DFT results

| formula | symmetry | system | method | E_vac − E_VBM [eV] |
|---|---|---|---|---|
| BaAgF5 | P-1 | (100) surface, 8.3 Å film | r2SCAN+D3(BJ)-ATM | 7.00 |
| BaCaS2(11-20) | P63/mmc | 10.4 Å thick | HSE | 4.40 |
| MgCd2O3(100) | Cmc21 | 10.5 Å thick | GGA-PBEsol | 6.01 |
| Na2ThF6(11-20) | P-31m | 11.3 Å thick | r2SCAN+D3(BJ)-ATM+SOC | 8.47 |
| Mg2Cd2HgTe5(100) | Imm2 | 6.9 Å thick | GGA-PBEsol | 5.37 |
| RbAgO2(100) | Cmcm | 4.6 Å thick | r2SCAN+rVV10 | 3.64 |
| Li3SbNi2O6(010) | C2/m | 4.5 Å thick | r²SCAN | 5.16 |
| HgZn4S3Te2 | Cm | (010) surface, 6.1 Å film | HISS | 6.37 |